{"compound": "CsNaCrCl6", "space_group": "P312", "system": "at the lattice parameters of CsNaMoCl6", "method": "r2SCAN+rVV10", "remark": "doubtful: the run may have ended in a false, metastable or unconverged electronic or spin state", "density of electronic states g(E) within roughly 0.2 eV on either side of the Fermi level [states/eV per atom]": 0.919, "near-E_F spin polarization [%]": 86.88}
{"compound": "Ta2W2Nb", "space_group": "I4mm", "method": "PBEsol", "density of electronic states g(E) within roughly 0.2 eV on either side of the Fermi level [states/eV per atom]": 0.841, "Voigt–Reuss–Hill shear modulus [GPa]": 66.53, "Hill-averaged Young's modulus [GPa]": 182.8, "stiffness matrix element C11 [GPa]": 363.1, "stiffness matrix element C12 [GPa]": 183.3, "stiffness matrix element C13 [GPa]": 182.0}
{"compound": "ordered VGe0.5Si1.5", "space_group": "Amm2", "method": "r2SCAN+rVV10", "density of electronic states g(E) within roughly 0.2 eV on either side of the Fermi level [states/eV per atom]": 0.396}
{"compound": "ordered Ti0.5Zr0.5Ni", "space_group": "Amm2", "method": "revTPSS", "density of electronic states g(E) within roughly 0.2 eV on either side of the Fermi level [states/eV per atom]": 0.722, "average Fermi velocity [10⁵ m/s]": 2.508}
{"compound": "LaPtSi", "space_group": "I41md", "system": "biaxially strained by -1% in the (001) plane", "method": "r2SCAN+SOC", "density of electronic states g(E) within roughly 0.2 eV on either side of the Fermi level [states/eV per atom]": 0.567, "elastic strain energy [meV/atom]": 2.236, "mean biaxial stress (tension positive) [GPa]": -1.642}
{"compound": "SiPb", "space_group": "Iba2", "method": "PBEsol", "density of electronic states g(E) within roughly 0.2 eV on either side of the Fermi level [states/eV per atom]": 0.304}
{"compound": "cubic perovskite BaNbO3", "space_group": "Pm-3m", "method": "OFR2", "density of electronic states g(E) within roughly 0.2 eV on either side of the Fermi level [states/eV per atom]": 0.250}
{"compound": "ordered Sn0.25Si0.25Ge0.5", "space_group": "P3m1", "system": "under 4.5 GPa", "method": "v2-sregTM", "density of electronic states g(E) within roughly 0.2 eV on either side of the Fermi level [states/eV per atom]": 0.087}
{"compound": "RbLiHgF6", "space_group": "P312", "method": "TASK", "remark": "doubtful: a missing or small moment may come from starting with too little spin, or none", "density of electronic states g(E) within roughly 0.2 eV on either side of the Fermi level [states/eV per atom]": 1.157}
{"compound": "ordered YCuGe0.5Sn0.5", "space_group": "P-6m2", "system": "at the lattice parameters of La2Cu2GeSn", "method": "r2SCAN", "density of electronic states g(E) within roughly 0.2 eV on either side of the Fermi level [states/eV per atom]": 0.478}
{"compound": "Be5Sc", "space_group": "P6/mmm", "method": "rMS-RPBEl", "density of electronic states g(E) within roughly 0.2 eV on either side of the Fermi level [states/eV per atom]": 0.274}
{"compound": "Y2BiO2", "space_group": "I4/mmm", "system": "+4.5% uniaxial strain along [100], other dimensions held", "method": "PBEsol", "density of electronic states g(E) within roughly 0.2 eV on either side of the Fermi level [states/eV per atom]": 0.130, "σ_uniaxial (tensile > 0) [GPa]": 5.562}
{"compound": "SrHf2Pt2", "space_group": "I4/mmm", "method": "vdW-DF-C09", "density of electronic states g(E) within roughly 0.2 eV on either side of the Fermi level [states/eV per atom]": 0.587}
{"compound": "BaMgAg2Zn", "space_group": "Imm2", "method": "optB88-vdW", "density of electronic states g(E) within roughly 0.2 eV on either side of the Fermi level [states/eV per atom]": 0.474}
{"compound": "ordered TiS0.5Se1.5", "space_group": "Pm", "method": "LDA", "density of electronic states g(E) within roughly 0.2 eV on either side of the Fermi level [states/eV per atom]": 0.281}
{"compound": "Ta5V", "space_group": "Cmmm", "method": "HSE06", "density of electronic states g(E) within roughly 0.2 eV on either side of the Fermi level [states/eV per atom]": 1.024}
{"compound": "ScCu4Cd", "space_group": "F-43m", "system": "biaxially strained by -1.2% in the (110) plane", "method": "PBEsol", "density of electronic states g(E) within roughly 0.2 eV on either side of the Fermi level [states/eV per atom]": 0.505, "elastic strain energy [meV/atom]": 3.141, "mean biaxial stress (tension positive) [GPa]": -3.045}
{"compound": "Nb4C3N", "space_group": "Cmmm", "method": "r2SCAN", "density of electronic states g(E) within roughly 0.2 eV on either side of the Fermi level [states/eV per atom]": 0.274}
{"compound": "ZrNb2W3", "space_group": "P4/mmm", "method": "HISS", "density of electronic states g(E) within roughly 0.2 eV on either side of the Fermi level [states/eV per atom]": 0.807, "Voigt–Reuss–Hill shear modulus [GPa]": 44.41, "Hill-averaged Young's modulus [GPa]": 124.9, "stiffness matrix element C11 [GPa]": 316.6, "stiffness matrix element C12 [GPa]": 174.9, "stiffness matrix element C13 [GPa]": 169.6}
{"compound": "Pt5In", "space_group": "P-62m", "system": "biaxially strained by -0.8% in the (0001) plane", "method": "PBEsol", "density of electronic states g(E) within roughly 0.2 eV on either side of the Fermi level [states/eV per atom]": 1.075, "elastic strain energy [meV/atom]": 2.136, "mean biaxial stress (tension positive) [GPa]": -2.624}
{"compound": "Pd2Si", "space_group": "P4/nmm", "method": "r2SCAN+SOC", "density of electronic states g(E) within roughly 0.2 eV on either side of the Fermi level [states/eV per atom]": 0.128}
{"compound": "SrNiGaGe2", "space_group": "I4mm", "method": "BEEF-vdW", "density of electronic states g(E) within roughly 0.2 eV on either side of the Fermi level [states/eV per atom]": 0.339}
{"compound": "Ti3C2N", "space_group": "P-3m1", "system": "on the lattice of Zr3C2N", "method": "OFR2", "density of electronic states g(E) within roughly 0.2 eV on either side of the Fermi level [states/eV per atom]": 0.308}
{"compound": "RhNi2Mg3", "space_group": "P4/mmm", "method": "PBEsol+SOC", "density of electronic states g(E) within roughly 0.2 eV on either side of the Fermi level [states/eV per atom]": 0.387}